Relaxed structures from a DFT study of these cases:
- N on O's site with added F near the interface of amorphous HfO2 on amorphous In2O3
- N on O's site near the interface of amorphous HfO2 on amorphous In2O3

They can include metastable forms and reference structures, such as a clean host or a free molecule. Learned potentials proposed many of the starting structures, and made any amorphous part.

A periodic cell (FHf40In52NO157, charge -1, net moment 1 μB), relaxed in r2SCAN:
251
Lattice="11 0 0 0 11 0 0 0 26.2338" pbc="T T T"
O 10.895 9.484 0.023
O 9.52 7.134 0.234
Hf 7.736 8.135 0.196
O 5.848 9.482 0.227
Hf 5.536 5.51 0.306
O 10.985 4.576 0.407
O 3.861 6.492 0.527
In 9.839 0.241 0.601
O 1.072 0.827 0.565
In 1.781 5.721 0.628
O 7.734 0.879 0.724
O 2.717 3.695 0.983
O 2.802 9.676 1.111
In 5.732 0.36 1.371
In 0.768 2.914 1.417
In 4.354 8.32 1.435
O 3.781 1.285 1.576
O 6.495 7.218 1.631
O 8.686 9.363 1.632
O 9.91 1.983 1.866
In 7.934 2.868 2.029
In 10.734 8.395 1.953
O 5.553 4.64 2.086
O 1.487 7.278 2.117
In 2.131 0.151 2.456
O 6.097 2.036 2.618
In 4.18 3.082 2.693
O 1.014 4.774 2.882
O 8.225 4.717 3.049
O 5.645 10.149 3.163
O 0.218 10.217 3.167
O 1.38 1.968 3.284
In 7.515 9.18 3.304
In 6.467 5.966 3.444
O 4.268 7.484 3.395
In 10.142 5.347 3.585
O 9.882 7.445 3.651
In 2.358 6.463 3.815
In 10.287 1.393 3.892
O 8.253 1.988 4.057
O 3.477 4.526 4.169
O 2.766 10.57 4.443
O 7.087 7.619 4.507
In 6.355 0.952 4.558
O 4.36 2.03 4.63
O 10.411 3.42 4.711
In 1.551 3.615 4.677
In 4.289 9.044 4.84
O 7.951 10.437 4.89
In 0.921 9.713 5.218
O 2.272 8.055 5.3
O 6.422 5.042 5.402
In 8.297 3.617 5.453
O 1.252 5.603 5.562
In 8.922 7.559 5.608
O 10.705 0.539 5.73
O 9.241 5.531 5.653
In 4.801 3.758 5.796
In 3.27 0.876 6.127
O 5.166 10.695 6.077
O 6.711 2.413 6.184
O 1.818 2.509 6.435
O 10.352 8.894 6.437
O 4.637 7.967 6.655
In 9 10.554 6.655
In 10.736 5.038 7.045
In 2.647 6.746 7.013
O 4.187 5.245 7.203
In 6.018 6.379 7.155
O 7.593 7.925 7.186
O 4.241 2.403 7.417
O 9.591 3.188 7.397
In 0.207 1.728 7.523
N 1.951 10.625 7.472
In 6.054 1.465 7.893
In 5.756 9.388 7.874
O 7.426 10.819 8.043
O 1.579 4.997 8.12
O 10.144 0.142 8.377
O 10.116 6.527 8.363
In 2.946 3.549 8.561
O 7.289 5.203 8.589
O 1.73 7.683 8.612
In 0.348 9.232 8.574
O 4.736 0.062 8.879
In 8.256 7.206 9.099
O 5.929 7.683 9.107
O 1.462 2.089 9.289
In 8.671 3.518 9.347
In 2.654 0.237 9.614
O 6.688 2.453 9.6
In 0.768 6.032 9.743
O 9.544 8.895 9.668
O 10.471 4.325 9.916
In 8.62 10.827 9.988
O 4.048 4.256 10.118
In 6.04 4.517 10.171
O 1.21 9.995 10.471
O 9.326 1.806 10.639
O 6.729 9.996 10.772
In 5.463 0.668 10.878
F 3.973 9.787 11.028
In 0.334 2.84 11.062
In 5.506 8.047 11.132
O 3.557 1.427 11.153
O 3.465 7.232 11.224
O 7.946 7.333 11.18
O 7.84 4.286 11.316
O 1.642 4.649 11.516
O 0.478 7.139 11.457
O 5.725 5.923 11.727
In 9.726 8.275 11.786
In 2.079 8.618 11.777
In 3.646 5.324 11.963
O 9.037 10.28 12.059
In 8.226 2.57 12.413
O 6.675 1.15 12.466
O 0.953 1.569 12.723
In 7.647 5.923 12.715
O 10.226 3.659 12.861
In 0.215 5.493 12.929
In 3.024 2.224 13.011
O 4.458 3.673 13.122
O 5.816 8.642 13.174
In 7.192 10.22 13.182
O 0.202 9.047 13.312
In 10.505 10.998 13.287
O 9.509 6.792 13.403
O 3.078 8.95 13.588
O 9.253 1.555 13.995
O 7.182 3.455 14.164
O 1.606 3.91 14.216
O 4.003 6.041 14.191
O 3.648 0.958 14.542
Hf 0.112 2.649 14.584
O 6.732 6.003 14.583
O 0.777 6.411 14.739
Hf 4.526 8.052 14.71
O 8.704 9.249 14.675
Hf 5.398 4.311 14.803
In 2.228 10.381 14.794
O 6.884 0.34 15.126
O 0.507 0.54 15.124
Hf 10.437 8.019 15.092
Hf 2.427 5.495 15.519
Hf 7.928 2.192 15.599
O 9.678 3.632 15.638
O 1.187 8.811 15.738
O 3.587 3.837 15.932
O 6.167 8.411 15.855
O 3.848 9.742 16.078
Hf 4.912 0.601 16.164
O 5.893 2.589 16.258
O 9.236 6.526 16.27
O 3.336 7.167 16.34
Hf 7.155 6.825 16.439
Hf 8.069 10.057 16.457
O 9.13 0.819 16.573
O 0.881 2.444 16.601
O 5.699 5.349 16.708
O 10.043 9.385 16.885
Hf 9.4 4.73 17.276
Hf 0.083 0.747 17.373
O 1.735 5.053 17.37
Hf 2.276 8.517 17.383
O 8.039 3.225 17.46
O 6.236 10.707 17.458
O 3.652 1.16 17.601
Hf 2.567 3.114 17.635
O 7.842 8.363 17.76
O 1.516 10.408 17.878
Hf 6.24 3.973 17.993
O 0.661 7.487 18.147
O 7.653 5.606 18.241
O 4.399 3.425 18.552
O 10.608 4.445 18.788
Hf 9.908 8.616 18.782
O 8.473 10.379 18.808
O 1.501 1.666 18.949
O 10.086 1.543 19.024
Hf 6.568 9.671 19.105
O 3.174 9.034 19.208
Hf 2.922 0.148 19.358
Hf 1.208 5.821 19.368
O 5.839 7.832 19.372
O 2.13 3.886 19.633
O 3.153 6.258 19.574
O 9.082 7.167 19.887
O 4.966 10.725 19.892
Hf 0.244 2.917 20.118
O 6.138 4.456 20.076
Hf 7.156 6.392 20.195
O 10.5 9.872 20.235
Hf 8.945 0.585 20.411
Hf 4.09 3.657 20.517
Hf 4.033 7.657 20.514
O 7.208 1.783 20.577
O 0.538 7.393 20.675
O 3.664 1.693 20.781
O 7.184 10.226 21.047
O 0.29 4.897 21.186
O 1.932 10.737 21.204
O 9.586 2.475 21.324
O 8.43 5.123 21.285
Hf 5.627 0.762 21.524
O 5.495 6.635 21.51
Hf 0.856 9.082 21.725
Hf 7.452 3.473 21.813
Hf 9.909 6.518 21.829
O 1.091 2.455 21.987
O 3.201 4.711 21.975
O 7.813 7.589 21.969
O 5.378 2.836 22.139
O 2.801 8.041 22.059
O 9.336 0.106 22.356
O 10.025 8.51 22.633
O 4.264 10.908 22.718
Hf 2.478 1.047 22.812
Hf 8.055 9.545 22.867
Hf 1.323 4.433 23.02
O 6.472 4.759 23.196
O 0.633 6.434 23.235
Hf 10.24 1.774 23.266
Hf 6.526 6.778 23.37
O 6.793 0.301 23.502
O 8.217 2.751 23.488
Hf 4.448 4.389 23.608
O 6.177 8.81 23.628
O 0.819 0.582 23.812
O 3 2.808 23.807
O 1.167 9.018 23.822
O 9.179 6.273 23.873
O 10.755 3.641 24.001
O 4.595 6.419 23.99
Hf 2.644 7.293 24.022
O 2.517 5.216 24.49
Hf 5.048 10.29 24.526
Hf 10.485 7.854 24.681
O 8.601 9.012 24.787
O 3.15 0.418 24.858
O 3.542 8.904 24.906
O 9.366 1.101 24.995
Hf 7.443 1.765 25.088
In 9.406 4.756 25.321
O 6.898 6.547 25.419
O 4.981 3.884 25.507
O 5.493 1.132 25.558
O 1.292 7.36 25.613
Hf 1.802 10.074 25.56
In 3.543 2.241 25.868
O 7.862 3.581 26.167

A periodic cell (FHf40In52NO157), relaxed in r2SCAN:
251
Lattice="11 0 0 0 11 0 0 0 26.2338" pbc="T T T"
O 10.896 9.505 -0.001
O 9.538 7.155 0.247
Hf 7.728 8.156 0.196
Hf 5.595 5.499 0.315
O 5.855 9.483 0.25
O 0.012 4.588 0.404
O 3.908 6.471 0.516
In 9.861 0.253 0.621
O 1.089 0.848 0.57
In 1.824 5.714 0.55
O 7.754 0.884 0.735
O 2.735 3.7 0.993
O 2.808 9.685 1.105
In 5.75 0.367 1.387
In 0.782 2.936 1.441
In 4.339 8.31 1.405
O 3.797 1.29 1.589
O 6.532 7.192 1.626
O 8.688 9.353 1.641
O 9.932 1.997 1.888
In 10.731 8.323 1.874
In 7.958 2.882 2.043
O 5.586 4.637 2.099
O 1.518 7.247 2.069
In 2.142 0.161 2.444
O 6.122 2.05 2.617
In 4.201 3.101 2.677
O 1.016 4.76 2.903
O 0.212 10.185 3.05
O 8.252 4.719 3.105
O 5.67 10.188 3.212
O 1.4 1.963 3.314
In 7.532 9.195 3.318
In 6.48 5.971 3.449
O 4.298 7.506 3.377
In 10.17 5.36 3.649
O 9.994 7.474 3.718
In 2.391 6.433 3.766
In 10.313 1.406 3.915
O 8.274 1.967 4.062
O 3.498 4.537 4.173
O 7.123 7.616 4.501
O 2.713 10.539 4.466
In 6.393 0.949 4.553
O 4.403 2.055 4.598
O 10.414 3.412 4.74
In 1.555 3.641 4.689
In 4.272 9.053 4.845
O 7.963 10.417 4.932
In 0.797 9.529 4.999
O 2.269 8.003 5.233
O 6.422 5.056 5.416
In 8.311 3.595 5.458
O 1.21 5.615 5.572
In 8.905 7.523 5.639
O 10.76 0.439 5.69
O 9.234 5.501 5.72
In 4.825 3.764 5.801
In 3.282 0.966 6.005
O 5.176 10.733 6.126
O 6.731 2.403 6.195
O 10.349 8.83 6.444
O 1.847 2.653 6.48
O 4.62 7.968 6.656
In 9.037 10.533 6.67
In 2.597 6.724 6.992
In 10.737 4.979 7.089
O 4.164 5.238 7.219
In 5.995 6.361 7.159
O 7.574 7.872 7.219
F 1.83 9.764 7.185
O 4.282 2.405 7.417
O 9.646 3.09 7.427
In 0.317 1.595 7.536
N 2.091 0.201 7.595
In 6.017 1.354 7.838
In 5.751 9.337 7.899
O 1.562 4.992 8.141
O 7.442 10.769 8.081
O 10.137 6.572 8.385
O 10.196 10.986 8.405
In 2.951 3.562 8.502
O 7.274 5.131 8.598
In 0.183 8.949 8.647
O 1.742 7.602 8.668
O 4.748 10.951 9.021
In 8.222 7.107 9.132
O 5.927 7.628 9.135
In 8.667 3.448 9.325
O 1.506 2.154 9.403
O 6.634 2.362 9.584
In 2.636 0.286 9.689
In 0.779 5.976 9.795
O 9.429 8.824 9.765
O 10.426 4.335 9.937
In 8.628 10.798 9.997
O 4.013 4.148 10.171
In 6.008 4.447 10.169
O 1.292 9.883 10.413
O 9.325 1.778 10.622
In 5.592 0.783 10.848
O 6.679 9.969 10.878
In 0.33 2.866 11.082
O 7.878 7.252 11.236
In 5.661 7.967 11.194
O 7.817 4.232 11.284
O 3.547 7.397 11.29
O 3.609 1.041 11.384
O 1.64 4.732 11.534
O 0.405 7.137 11.471
O 5.711 5.846 11.741
In 9.628 8.243 11.874
In 1.961 8.566 11.885
In 3.641 5.382 11.966
O 9.026 10.287 12.078
In 8.27 2.568 12.421
O 6.707 1.195 12.503
O 0.958 1.587 12.743
In 7.648 5.794 12.77
O 10.216 3.667 12.853
In 3.038 2.2 13.034
In 0.197 5.501 12.98
O 4.424 3.681 13.128
O 5.81 8.665 13.208
In 7.171 10.252 13.215
O 0.181 9.032 13.314
In 10.479 10.986 13.344
O 9.47 6.758 13.448
O 3.098 9.063 13.565
O 9.261 1.574 14.016
O 7.202 3.53 14.153
O 1.566 3.964 14.23
O 3.968 6.076 14.174
O 3.641 1.012 14.615
Hf 0.116 2.66 14.608
O 6.683 6.047 14.592
Hf 4.515 8.092 14.727
O 8.729 9.293 14.684
Hf 5.373 4.337 14.812
O 0.774 6.46 14.755
In 2.239 10.432 14.838
O 6.888 0.369 15.14
O 0.497 0.554 15.141
Hf 10.435 8.041 15.149
Hf 2.415 5.521 15.532
Hf 7.928 2.231 15.601
O 9.68 3.663 15.638
O 1.195 8.843 15.737
O 3.577 3.867 15.933
O 6.155 8.44 15.865
O 3.857 9.763 16.093
Hf 4.923 0.632 16.197
O 5.893 2.624 16.242
O 9.228 6.555 16.282
O 3.334 7.191 16.343
Hf 7.141 6.854 16.452
Hf 8.078 10.096 16.48
O 9.129 0.86 16.583
O 0.885 2.458 16.605
O 5.688 5.373 16.718
O 10.052 9.416 16.901
Hf 9.397 4.757 17.287
Hf 0.08 0.771 17.401
O 1.725 5.07 17.376
Hf 2.276 8.539 17.395
O 8.035 3.252 17.459
O 6.252 10.741 17.479
O 3.663 1.189 17.629
Hf 2.564 3.137 17.651
O 7.845 8.393 17.758
O 1.526 10.435 17.877
Hf 6.239 4.002 18.004
O 0.656 7.505 18.133
O 7.65 5.63 18.245
O 4.397 3.458 18.555
O 10.603 4.467 18.794
Hf 9.916 8.636 18.803
O 8.484 10.401 18.817
O 10.081 1.573 19.037
O 1.497 1.689 18.956
Hf 6.576 9.689 19.119
O 3.173 9.061 19.209
Hf 2.927 0.171 19.372
Hf 1.207 5.842 19.37
O 5.844 7.849 19.364
O 2.131 3.909 19.64
O 3.148 6.287 19.562
O 9.073 7.195 19.894
O 4.971 10.736 19.905
Hf 0.242 2.941 20.133
O 6.139 4.475 20.082
Hf 7.156 6.41 20.206
O 10.511 9.905 20.238
Hf 8.947 0.609 20.426
Hf 4.096 3.679 20.525
Hf 4.037 7.68 20.504
O 7.212 1.806 20.588
O 0.526 7.421 20.656
O 3.674 1.715 20.783
O 7.193 10.248 21.055
O 0.292 4.918 21.189
O 1.937 10.764 21.21
O 9.588 2.497 21.341
O 8.436 5.141 21.288
Hf 5.632 0.784 21.531
O 5.494 6.659 21.503
Hf 0.863 9.105 21.72
Hf 7.46 3.494 21.829
Hf 9.913 6.536 21.833
O 1.099 2.476 21.994
O 3.207 4.734 21.983
O 7.814 7.604 21.981
O 2.804 8.07 22.042
O 5.382 2.858 22.149
O 9.343 0.127 22.369
O 10.03 8.531 22.629
O 4.271 10.93 22.725
Hf 2.483 1.069 22.82
Hf 8.061 9.564 22.876
Hf 1.33 4.453 23.022
O 6.475 4.785 23.199
O 0.661 6.464 23.216
Hf 10.247 1.793 23.282
Hf 6.509 6.806 23.367
O 6.802 0.325 23.513
O 8.222 2.777 23.509
Hf 4.456 4.403 23.615
O 6.181 8.835 23.637
O 0.829 0.606 23.826
O 3.005 2.829 23.815
O 1.177 9.047 23.807
O 9.219 6.289 23.883
O 10.764 3.664 24.003
O 4.584 6.44 23.967
Hf 2.648 7.32 24.001
O 2.514 5.237 24.511
Hf 5.053 10.314 24.531
Hf 10.494 7.881 24.67
O 8.607 9.024 24.788
O 3.16 0.435 24.862
O 3.549 8.92 24.905
O 9.38 1.128 25.015
Hf 7.454 1.779 25.103
In 9.422 4.769 25.33
O 6.914 6.564 25.406
O 4.996 3.89 25.509
O 5.506 1.139 25.578
O 1.303 7.395 25.601
Hf 1.805 10.091 25.553
In 3.553 2.248 25.875
O 7.862 3.613 26.19

A periodic cell (FHf40In52NO157, charge +1, net moment 1 μB), relaxed in r2SCAN:
251
Lattice="11 0 0 0 11 0 0 0 26.2338" pbc="T T T"
O 10.886 9.492 0.017
O 9.545 7.13 0.239
Hf 7.739 8.116 0.203
Hf 5.71 5.408 0.336
O 5.832 9.429 0.292
O 0.002 4.575 0.44
In 1.857 5.666 0.493
O 3.986 6.361 0.49
In 9.826 0.239 0.624
O 1.058 0.83 0.589
O 7.725 0.903 0.746
O 2.727 3.662 1.004
O 2.756 9.666 1.107
In 4.242 8.244 1.297
In 5.732 0.318 1.407
In 0.77 2.904 1.442
O 3.787 1.255 1.6
O 6.65 7.062 1.613
O 8.701 9.365 1.628
O 9.916 1.976 1.918
In 10.783 8.322 1.887
O 1.562 7.195 2.033
In 7.931 2.836 2.06
O 5.617 4.557 2.131
In 2.128 0.134 2.459
O 6.113 1.981 2.668
In 4.206 3.046 2.703
O 1.019 4.714 2.941
O 0.242 10.147 3.149
O 8.236 4.637 3.195
O 1.377 1.928 3.327
O 4.325 7.453 3.297
In 7.554 9.181 3.3
O 5.687 10.165 3.262
In 6.442 5.963 3.456
In 10.166 5.319 3.609
In 2.409 6.396 3.742
O 9.971 7.419 3.651
In 10.31 1.378 3.947
O 8.282 1.928 4.1
O 3.513 4.504 4.181
O 7.115 7.611 4.49
O 2.78 10.517 4.462
In 6.393 0.914 4.582
O 4.356 2.01 4.646
In 1.593 3.575 4.694
O 10.441 3.399 4.843
In 4.331 9.004 4.77
O 7.995 10.364 4.948
In 0.906 9.601 5.136
O 2.313 7.989 5.215
In 8.276 3.633 5.398
O 6.416 5.03 5.413
O 1.311 5.562 5.592
In 8.934 7.558 5.564
O 9.262 5.537 5.705
O 10.753 0.463 5.762
In 4.82 3.717 5.816
In 3.257 0.862 6.082
O 5.204 10.724 6.149
O 6.714 2.422 6.193
O 1.82 2.47 6.474
O 4.737 7.865 6.533
O 10.406 8.81 6.478
In 9.045 10.479 6.697
In 2.663 6.714 6.947
In 10.784 4.935 6.986
In 6.056 6.324 7.134
O 7.661 7.847 7.207
O 4.176 5.189 7.256
O 4.242 2.331 7.44
In 0.182 1.724 7.532
O 9.593 3.16 7.473
F 3.103 9.448 7.517
N 2.064 10.548 7.513
In 6.051 1.363 7.838
In 5.705 9.347 7.837
O 7.459 10.758 8.094
O 1.52 4.888 8.167
O 10.204 0.095 8.416
In 2.98 3.546 8.526
O 1.561 7.526 8.504
O 7.231 5.174 8.625
O 10.023 6.171 8.585
In 0.404 9.231 8.612
O 4.759 10.991 9.002
In 8.193 7.182 9.145
O 5.918 7.687 9.098
O 1.451 2.099 9.334
In 8.622 3.53 9.345
In 2.678 0.312 9.604
O 6.627 2.406 9.574
O 9.567 8.818 9.665
In 0.896 5.984 9.819
In 8.658 10.803 9.993
O 10.357 4.458 10.054
O 3.988 4.157 10.204
In 5.973 4.482 10.187
O 1.4 9.911 10.427
O 9.335 1.852 10.598
In 5.606 0.83 10.827
O 6.673 10.003 10.867
In 0.33 2.829 11.095
O 7.882 7.336 11.218
O 3.497 7.395 11.219
In 5.615 8.015 11.158
O 3.62 1.107 11.306
O 7.777 4.279 11.304
O 1.637 4.704 11.515
O 0.453 7.131 11.48
O 5.693 5.915 11.722
In 9.686 8.259 11.814
In 1.968 8.593 11.927
In 3.631 5.41 12.001
O 9.045 10.295 12.032
In 8.27 2.614 12.427
O 6.723 1.224 12.485
O 1.01 1.647 12.772
O 10.211 3.677 12.818
In 7.62 5.881 12.76
In 3.068 2.2 12.996
In 0.192 5.508 12.982
O 4.428 3.706 13.125
O 5.808 8.665 13.177
In 7.143 10.266 13.165
O 0.2 9.023 13.306
O 9.466 6.79 13.419
O 3.136 9.08 13.567
In 10.278 10.859 13.594
O 9.257 1.613 14.017
O 7.194 3.531 14.172
O 1.529 4.045 14.238
O 3.949 6.108 14.158
O 3.661 1.023 14.594
Hf 0.142 2.665 14.581
O 6.65 6.066 14.59
O 8.793 9.419 14.616
Hf 4.538 8.115 14.74
Hf 5.377 4.339 14.821
O 0.764 6.482 14.766
In 2.248 10.458 14.817
O 6.882 0.374 15.128
O 0.505 0.569 15.16
Hf 10.447 8.021 15.154
Hf 2.417 5.541 15.535
Hf 7.929 2.233 15.611
O 9.684 3.658 15.628
O 1.196 8.875 15.722
O 6.239 8.488 15.812
O 3.57 3.882 15.923
O 3.871 9.775 16.081
Hf 4.924 0.647 16.196
O 5.89 2.631 16.253
O 9.192 6.547 16.253
O 3.351 7.218 16.342
Hf 7.134 6.855 16.471
Hf 8.051 10.086 16.48
O 9.134 0.837 16.572
O 0.898 2.484 16.588
O 5.686 5.373 16.725
O 10.004 9.332 16.868
Hf 9.395 4.751 17.274
Hf 0.088 0.819 17.41
O 1.733 5.089 17.379
Hf 2.264 8.556 17.386
O 8.041 3.248 17.464
O 6.251 10.756 17.484
O 3.647 1.193 17.622
Hf 2.565 3.157 17.654
O 7.815 8.389 17.773
O 1.488 10.444 17.884
Hf 6.242 4 18.013
O 0.652 7.51 18.112
O 7.651 5.628 18.247
O 4.396 3.462 18.555
O 10.602 4.475 18.783
Hf 9.912 8.641 18.808
O 8.488 10.401 18.806
O 1.486 1.71 18.948
O 10.066 1.594 19.04
Hf 6.572 9.699 19.128
O 3.162 9.082 19.19
Hf 2.917 0.184 19.372
Hf 1.202 5.853 19.363
O 5.83 7.863 19.352
O 2.127 3.921 19.642
O 3.138 6.305 19.557
O 9.059 7.211 19.896
O 4.96 10.738 19.914
Hf 0.229 2.957 20.139
O 6.135 4.477 20.085
Hf 7.146 6.417 20.203
O 10.497 9.921 20.244
Hf 8.943 0.612 20.431
Hf 4.09 3.686 20.527
Hf 4.025 7.702 20.489
O 7.204 1.811 20.596
O 0.507 7.437 20.634
O 3.667 1.721 20.782
O 7.194 10.255 21.058
O 0.278 4.924 21.186
O 1.922 10.778 21.208
O 8.428 5.148 21.281
O 9.577 2.502 21.353
Hf 5.623 0.792 21.536
O 5.478 6.67 21.475
Hf 0.849 9.115 21.714
Hf 7.45 3.504 21.834
Hf 9.905 6.54 21.83
O 1.085 2.482 21.998
O 3.192 4.729 21.986
O 7.802 7.604 21.991
O 2.791 8.1 22.026
O 5.372 2.862 22.153
O 9.332 0.135 22.381
O 10.022 8.532 22.628
O 4.261 10.937 22.736
Hf 2.466 1.074 22.825
Hf 8.061 9.564 22.885
Hf 1.32 4.452 23.018
O 6.454 4.802 23.186
O 0.686 6.478 23.188
Hf 10.229 1.805 23.295
Hf 6.456 6.826 23.349
O 6.792 0.344 23.529
O 8.206 2.804 23.531
Hf 4.442 4.403 23.618
O 6.168 8.856 23.633
O 0.812 0.618 23.841
O 2.997 2.826 23.818
O 1.167 9.059 23.807
O 9.261 6.277 23.885
O 4.535 6.453 23.904
O 10.763 3.67 24.021
Hf 2.628 7.324 23.976
O 2.501 5.229 24.521
Hf 5.034 10.312 24.532
Hf 10.491 7.872 24.669
O 8.607 9.015 24.791
O 3.143 0.432 24.867
O 3.537 8.906 24.933
O 9.351 1.15 25.034
Hf 7.421 1.788 25.103
In 9.421 4.775 25.353
O 6.898 6.57 25.366
O 5.016 3.85 25.493
Hf 1.777 10.1 25.547
O 5.491 1.105 25.604
O 1.301 7.381 25.595
In 3.556 2.236 25.88
O 7.803 3.672 26.228

A periodic cell (FHf40In52NO157, charge +2), relaxed in r2SCAN:
251
Lattice="11 0 0 0 11 0 0 0 26.2338" pbc="T T T"
O 10.882 9.455 0.033
O 9.521 7.117 0.244
Hf 7.739 8.134 0.205
O 5.851 9.464 0.252
O 10.986 4.529 0.425
Hf 5.569 5.439 0.35
In 1.795 5.641 0.411
In 9.825 0.202 0.571
O 1.075 0.775 0.574
O 7.734 0.855 0.717
O 3.881 6.398 0.672
O 2.732 3.632 0.99
O 2.766 9.579 1.125
In 5.755 0.319 1.38
In 0.779 2.846 1.39
In 4.385 8.301 1.395
O 3.789 1.206 1.594
O 6.512 7.24 1.724
O 8.686 9.318 1.682
O 9.911 1.936 1.847
In 10.704 8.307 1.938
In 7.947 2.83 2.009
O 1.396 7.087 2.028
O 5.595 4.596 2.148
In 2.134 0.07 2.441
O 6.11 1.99 2.622
In 4.215 2.992 2.696
O 1.089 4.651 2.923
O 8.353 4.676 2.989
O 0.214 10.131 3.174
O 5.675 10.127 3.237
O 1.354 1.855 3.277
In 7.514 9.075 3.346
In 6.678 5.868 3.432
O 4.121 7.628 3.427
In 2.596 6.208 3.457
In 10.229 5.275 3.661
O 9.925 7.356 3.708
In 10.238 1.322 3.849
O 8.232 1.948 4.05
O 3.489 4.392 4.202
O 2.753 10.508 4.452
In 6.386 0.908 4.557
In 1.548 3.443 4.649
O 7.138 7.515 4.591
O 4.372 1.945 4.665
O 10.4 3.334 4.682
In 4.394 9.112 4.864
O 7.94 10.37 4.921
In 0.848 9.818 5.219
O 6.476 4.919 5.36
In 8.357 3.498 5.517
O 0.826 5.364 5.512
O 1.781 6.421 5.459
O 10.621 0.531 5.723
In 9.032 7.473 5.659
In 4.854 3.67 5.83
O 9.208 5.426 5.855
F 2.402 8.612 6.055
In 3.255 0.834 6.155
O 6.721 2.332 6.221
O 5.174 10.67 6.185
O 1.808 2.537 6.481
O 10.414 8.875 6.469
O 4.766 7.868 6.609
In 8.965 10.479 6.692
In 6.208 6.297 7.036
O 7.686 7.901 7.229
O 4.355 5.172 7.29
In 2.942 6.811 7.298
O 9.581 3.004 7.418
In 10.638 4.916 7.364
O 4.223 2.33 7.464
N 1.847 10.839 7.54
In 0.265 1.582 7.556
In 6.007 1.329 7.873
In 5.784 9.289 7.941
O 1.679 5.121 8.085
O 7.414 10.743 8.109
O 10.109 0.063 8.419
O 10.226 6.652 8.444
In 2.964 3.583 8.544
O 7.373 5.152 8.577
In 0.36 9.203 8.623
O 1.867 7.755 8.787
O 4.713 10.909 8.998
O 5.962 7.588 9.138
In 8.3 7.173 9.152
O 1.494 2.158 9.349
In 8.633 3.401 9.345
In 2.636 0.29 9.582
O 6.613 2.385 9.587
O 10.515 4.303 9.663
In 0.866 6.077 9.806
O 9.553 8.882 9.759
In 8.621 10.799 10.03
In 6.028 4.546 10.119
O 4.037 4.211 10.177
O 1.293 9.999 10.505
O 9.341 1.803 10.645
In 5.582 0.783 10.848
O 6.679 9.982 10.826
In 0.332 2.925 11.049
O 7.841 4.269 11.247
O 7.917 7.297 11.233
In 5.684 7.99 11.195
O 3.601 1.095 11.286
O 3.553 7.418 11.287
O 1.631 4.761 11.471
O 0.443 7.164 11.508
O 5.736 5.879 11.743
In 9.671 8.284 11.873
In 1.979 8.617 11.9
In 3.653 5.404 11.984
O 9.013 10.312 12.097
In 8.25 2.602 12.421
O 6.71 1.195 12.49
O 0.981 1.665 12.721
O 10.213 3.722 12.778
In 7.672 5.821 12.772
In 3.077 2.176 12.984
In 0.222 5.539 13.003
O 4.4 3.708 13.125
O 5.798 8.711 13.196
In 10.525 0.056 13.276
O 0.177 9.086 13.321
In 7.183 10.271 13.256
O 9.483 6.789 13.445
O 3.089 9.095 13.585
O 9.279 1.62 13.995
O 7.194 3.556 14.129
O 1.515 4.069 14.226
O 3.969 6.108 14.174
O 3.664 1.028 14.589
Hf 0.115 2.707 14.597
O 6.69 6.07 14.586
Hf 4.511 8.124 14.734
O 8.688 9.291 14.699
Hf 5.366 4.365 14.812
O 0.787 6.544 14.761
In 2.24 10.474 14.862
O 6.897 0.408 15.143
O 0.504 0.6 15.11
Hf 10.403 8.074 15.145
Hf 2.409 5.562 15.542
Hf 7.934 2.268 15.593
O 9.67 3.706 15.614
O 1.171 8.888 15.757
O 3.56 3.897 15.92
O 6.143 8.464 15.867
O 3.854 9.798 16.101
Hf 4.924 0.666 16.199
O 5.893 2.663 16.229
O 9.228 6.582 16.281
O 3.321 7.24 16.338
Hf 7.139 6.879 16.448
Hf 8.075 10.136 16.486
O 9.137 0.892 16.569
O 0.877 2.499 16.587
O 5.681 5.4 16.709
O 10.054 9.432 16.895
Hf 9.393 4.783 17.286
Hf 0.082 0.811 17.393
O 8.034 3.278 17.449
O 1.723 5.106 17.383
Hf 2.275 8.565 17.424
O 6.25 10.767 17.475
O 3.657 1.225 17.619
Hf 2.56 3.169 17.648
O 7.842 8.417 17.75
O 1.528 10.466 17.861
Hf 6.236 4.03 18
O 7.644 5.655 18.242
O 0.654 7.537 18.151
O 4.389 3.496 18.549
O 10.599 4.488 18.793
Hf 9.905 8.649 18.807
O 8.478 10.421 18.806
O 1.49 1.717 18.939
O 10.077 1.585 19.033
Hf 6.569 9.706 19.116
O 3.169 9.084 19.217
Hf 2.924 0.2 19.368
Hf 1.2 5.861 19.38
O 5.843 7.864 19.372
O 2.123 3.929 19.646
O 3.144 6.306 19.573
O 9.058 7.215 19.901
O 4.965 10.758 19.892
Hf 0.23 2.958 20.128
O 6.132 4.492 20.084
Hf 7.144 6.423 20.218
O 10.494 9.916 20.242
Hf 8.937 0.621 20.424
Hf 4.083 3.703 20.522
Hf 4.038 7.697 20.51
O 7.2 1.813 20.588
O 0.512 7.431 20.674
O 3.668 1.734 20.773
O 7.183 10.248 21.053
O 0.279 4.927 21.194
O 1.925 10.779 21.198
O 9.577 2.505 21.336
O 8.427 5.148 21.288
Hf 5.616 0.798 21.521
O 5.483 6.672 21.527
Hf 0.84 9.126 21.719
Hf 7.45 3.501 21.823
Hf 9.893 6.545 21.838
O 1.088 2.488 21.993
O 3.195 4.744 22.004
O 7.803 7.6 21.996
O 2.791 8.086 22.037
O 5.369 2.871 22.148
O 9.325 0.131 22.366
O 10.012 8.536 22.645
O 4.259 10.932 22.72
Hf 2.461 1.064 22.821
Hf 8.049 9.563 22.875
Hf 1.306 4.447 23.013
O 6.468 4.78 23.217
O 0.628 6.456 23.236
Hf 10.231 1.798 23.271
Hf 6.505 6.795 23.393
O 6.786 0.321 23.513
O 8.206 2.776 23.504
Hf 4.451 4.386 23.618
O 6.176 8.825 23.648
O 0.804 0.606 23.81
O 3.006 2.811 23.824
O 1.167 9.046 23.804
O 9.175 6.288 23.895
O 10.748 3.667 24.013
O 4.571 6.421 24.002
Hf 2.645 7.32 23.968
O 2.488 5.229 24.526
Hf 5.037 10.303 24.511
Hf 10.48 7.864 24.673
O 8.594 9.025 24.811
O 3.132 0.39 24.868
O 3.555 8.884 24.912
O 9.359 1.124 25.002
Hf 7.432 1.763 25.078
In 9.392 4.757 25.339
O 4.973 3.872 25.524
O 6.862 6.556 25.468
O 5.485 1.119 25.577
O 1.316 7.41 25.586
Hf 1.797 10.029 25.566
In 3.553 2.198 25.87
O 7.819 3.601 26.184
